First-principles data

Within r2SCAN with HSE06 band edges, a substitutional scandium impurity at the yttrium site in C-type yttrium(III) oxide (on the 8a site with 6 O neighbours at a mean 2.28 Å, in the growth that favours it most, with chemical potentials relative to the elements of -0.01 eV for Sc and 0 eV for Y) (remark: not checked against measurements) is found to have a formation energy at the VBM for charge state 0 of 0.33 eV, a formation energy at the VBM for charge state -2 of 11.79 eV and a formation energy with the Fermi level at midgap of 0.33 eV.
A substitutional scandium impurity at the aluminum site in alpha-aluminium oxide (No. 167) (in the growth that favours it most, with chemical potentials relative to the elements of -1.53 eV for Sc and -0.14 eV for Al) was studied in r2SCAN with HSE06 band edges (remark: not checked against measurements), where its formation energy at the VBM for charge state 0 equals 1.05 eV, its formation energy at the VBM for charge state -1 equals 8.83 eV, its formation energy at the VBM for charge state -2 equals 17.20 eV, its formation energy at the VBM for charge state -3 equals 26.05 eV and its formation energy with the Fermi level at midgap equals 1.05 eV.
Within r2SCAN with HSE06 band edges, a substitutional silicon impurity at the oxygen site in monoclinic zirconium oxide (on the 4e site with 3 Zr + 1 O neighbours at a mean 2.21 Å, in the growth that favours it most, with chemical potentials relative to the elements of -0.02 eV for Si and -4.64 eV for O) (remark: an unsure finite-size correction; not checked against measurements) is found to have a formation energy at the VBM for charge state +6 of -15.68 eV, a formation energy at the VBM for charge state +5 of -12.45 eV, a formation energy at the VBM for charge state +4 of -10.06 eV and a formation energy with the Fermi level at midgap of -0.06 eV.
A substitutional antimony impurity at the silicon site in α-quartz silicon dioxide (in the growth that favours it most, with chemical potentials relative to the elements of -0.57 eV for Sb and -5.13 eV for Si) was studied in r2SCAN with HSE06 band edges (remark: not converged with the cell's size; not checked against measurements), where its formation energy at the VBM for charge state +1 equals -1.04 eV, its formation energy at the VBM for charge state 0 equals 2.44 eV, its formation energy at the VBM for charge state -1 equals 6.49 eV, its formation energy at the VBM for charge state -2 equals 14.91 eV and its formation energy with the Fermi level at midgap equals 2.44 eV.
P on O's site in Dy2O3 (Ia-3) (with chemical potentials relative to the elements of 0 eV for P and 0 eV for O) was studied in r2SCAN with HSE06 band edges (remark: an unsure finite-size correction; the guest's 4f shell is frozen; not checked against measurements), where its formation energy at the VBM for charge state +5 equals -5.55 eV and its formation energy at the VBM for charge state +4 equals -2.80 eV.
A substitutional tin impurity at the arsenic site in InAs (indium(III) arsenide) (in the growth that favours it most, with chemical potentials relative to the elements of 0 eV for Sn and -0.72 eV for As) was studied in r2SCAN+rVV10 with HSE06 band edges (remark: a lower state may be missing; not checked against measurements), where its formation energy at the VBM for charge state +1 equals 0.99 eV.
A substitutional silicon impurity at the oxygen site in Pb<sub>2</sub>ZrTiO<sub>6</sub> (lead zirconate titanate 50/50) (No. 160) (on the 9b site with 1 Ti + 1 Zr neighbours at a mean 2.05 Å, in the growth that favours it most, with chemical potentials relative to the elements of -4.39 eV for Si and -2.49 eV for O) was studied in r2SCAN with HSE06 band edges (remark: not checked against measurements), where its formation energy at the VBM for charge state -2 equals 15.56 eV.
A substitutional silicon impurity at the tungsten site in WO<sub>3</sub> (tungstic oxide) (No. 14) (in the growth that favours it most, with chemical potentials relative to the elements of -6.86 eV for Si and -5.96 eV for W) was studied in r2SCAN with HSE06 band edges (remark: not checked against measurements), where its formation energy at the VBM for charge state +1 equals 2.92 eV and its formation energy at the VBM for charge state -2 equals 6.95 eV.
A substitutional yttrium impurity at the aluminum site in alpha-aluminum trifluoride (No. 167) (in the growth that favours it most, with chemical potentials relative to the elements of -2.47 eV for Y and 0 eV for Al) was studied in r2SCAN with HSE06 band edges (remark: not converged with the cell's size; not checked against measurements), where its formation energy at the VBM for charge state 0 equals 1.57 eV and its formation energy with the Fermi level at midgap equals 1.57 eV.
Within r2SCAN with HSE06 band edges, a gold interstitial in 4H-carborundum (in the growth that favours it most, with chemical potentials relative to the elements of 0 eV for Au) (remark: a lower state may be missing; an unsure finite-size correction; the guest may have taken a host atom's site; not checked against measurements) is found to have a formation energy at the VBM for charge state +3 of 7.52 eV.
A substitutional arsenic impurity at the zinc site in ZnInGaO<sub>4</sub> (IGZO) (No. 160) (in the growth that favours it most, with chemical potentials relative to the elements of 0 eV for As and -1 eV for Zn) was studied in r2SCAN with HSE06 band edges (remark: an unsure finite-size correction; not checked against measurements), where its formation energy at the VBM for charge state +3 equals -5.94 eV and its formation energy with the Fermi level at midgap equals -1.40 eV.
Within r2SCAN+rVV10 with HSE06 band edges, As on Mo's site in 3R-MoS2 (R3m) (in the growth that favours it most, with chemical potentials relative to the elements of -0.43 eV for As and -2.97 eV for Mo) (remark: not checked against measurements) is found to have a formation energy at the VBM for charge state +1 of 3.47 eV, a formation energy at the VBM for charge state 0 of 3.33 eV, a formation energy at the VBM for charge state -1 of 3.63 eV, a formation energy at the VBM for charge state -2 of 4.99 eV and a formation energy with the Fermi level at midgap of 2.91 eV.
A fluorine interstitial in 2H-tungsten disulphide (No. 194) (in the growth that favours it most, with chemical potentials relative to the elements of -2.94 eV for F) was studied in r2SCAN+rVV10 with HSE06 band edges + a hydrogenic model with r2SCAN's band mass (remark: a lower state may be missing; not checked against measurements), where its formation energy at the VBM for charge state 0 equals 2.60 eV.
Within r2SCAN with HSE06 band edges, a substitutional indium impurity at the zinc site in ZnSe (zinc(II) selenide) (in the growth that favours it most, with chemical potentials relative to the elements of 0 eV for In and -0.34 eV for Zn) (remark: not checked against measurements) is found to have a formation energy at the VBM for charge state +1 of -1.12 eV, a formation energy at the VBM for charge state -1 of 4.06 eV and a formation energy with the Fermi level at midgap of 0.09 eV.
Within r2SCAN with HSE06 band edges, B on Zn's site in Zn2SnO4 (P4122) (on the 4a site with 6 O neighbours at a mean 2.13 Å, in the growth that favours it most, with chemical potentials relative to the elements of -2.44 eV for B and -0.48 eV for Zn) (remark: not checked against measurements) is found to have a formation energy at the VBM for charge state +1 of -1.25 eV and a formation energy with the Fermi level at midgap of 0.38 eV.
A substitutional silicon impurity at the oxygen site in cubic strontium titanium oxide (No. 221) (in the growth that favours it most, with chemical potentials relative to the elements of -0.59 eV for Si and -5.03 eV for O) was studied in r2SCAN with HSE06 band edges (remark: the perfect host is probably unstable at 0 K; not checked against measurements), where its formation energy at the VBM for charge state +4 equals -7.47 eV and its formation energy at the VBM for charge state +2 equals -1.02 eV.
Within r2SCAN with HSE06 band edges, Y on Sc's site in cubic Sc2O3 (Ia-3) (on the 24d site with 6 O neighbours at a mean 2.12 Å, in the growth that favours it most, with chemical potentials relative to the elements of -0.06 eV for Y and -0.01 eV for Sc) (remark: not checked against measurements) is found to have a formation energy at the VBM for charge state 0 of 0.38 eV and a formation energy with the Fermi level at midgap of 0.38 eV.
Within r2SCAN with HSE06 band edges, a silver interstitial in Si (elemental silicon) (in the growth that favours it most, with chemical potentials relative to the elements of 0 eV for Ag) (remark: a lower state may be missing; not checked against measurements) is found to have a formation energy at the VBM for charge state +1 of 1.85 eV and a formation energy with the Fermi level at midgap of 2.42 eV.
Within r2SCAN with HSE06 band edges + a polaron self-interaction correction, As on Ta's site in B-Ta2O5 (C2/c) (in the growth that favours it most, with chemical potentials relative to the elements of -2.57 eV for As and -8.07 eV for Ta) (remark: not checked against measurements) is found to have a formation energy at the VBM for charge state +1 of 0.98 eV.
Within r2SCAN with HSE06 band edges, a sodium interstitial in monoclinic hafnium dioxide (in the growth that favours it most, with chemical potentials relative to the elements of 0 eV for Na) (remark: a lower state may be missing; not checked against measurements) is found to have a formation energy at the VBM for charge state +1 of -1.70 eV and a formation energy with the Fermi level at midgap of 1.14 eV.
Within r2SCAN with HSE06 band edges + a polaron self-interaction correction, a substitutional germanium impurity at the zirconium site in HfZrO<sub>4</sub> (hafnium zirconate) (No. 65) (in the growth that favours it most, with chemical potentials relative to the elements of -3.38 eV for Ge and -9.04 eV for Zr) (remark: the host itself is unstable; the chemical potentials are unsure; not checked against measurements) is found to have a formation energy at the VBM for charge state +1 of 0.08 eV.
Within r2SCAN with HSE06 band edges, a substitutional niobium impurity at the silicon site in Ge1 Si3 (No. 115) (an ordered alloy, on the 2g site with 2 Si + 2 Ge neighbours at a mean 2.38 Å, in the growth that favours it most, with chemical potentials relative to the elements of -1.6 eV for Nb and 0 eV for Si) (remark: the defect may not keep this charge in a larger cell; not checked against measurements) is found to have a formation energy at the VBM for charge state -2 of 6.87 eV.
Chlorine on a lattice site in C (carbon) (No. 227) (in the growth that favours it most, with chemical potentials relative to the elements of -1.2 eV for Cl and 0.12 eV for C) was studied in r2SCAN with HSE06 band edges (remark: not checked against measurements), where its formation energy at the VBM for charge state +1 equals 13.74 eV, its formation energy at the VBM for charge state 0 equals 16.37 eV, its formation energy at the VBM for charge state -1 equals 20.12 eV, its formation energy at the VBM for charge state -2 equals 25.36 eV and its formation energy with the Fermi level at midgap equals 16.37 eV.
Within r2SCAN+rVV10 with HSE06 band edges, an aluminum interstitial in h-boron nitride (No. 194) (in the growth that favours it most, with chemical potentials relative to the elements of -0.54 eV for Al) (remark: a lower state may be missing; not checked against measurements) is found to have a formation energy at the VBM for charge state +1 of 2.87 eV, a formation energy at the VBM for charge state 0 of 6.87 eV, a formation energy at the VBM for charge state -1 of 11.44 eV and a formation energy with the Fermi level at midgap of 5.63 eV.